Within HSE06 with spin–orbit coupling, free carriers (electrons) in Bi4Te3Se3 in Cm is found to have a Seebeck coefficient S at T = 600 K and doping concentration 1e+18 cm⁻³ of -58 uV/K, a Seebeck coefficient S at T = 600 K and doping concentration 1e+19 cm⁻³ of -188 uV/K and a Seebeck coefficient S at T = 600 K and doping concentration 1e+20 cm⁻³ of -91 uV/K.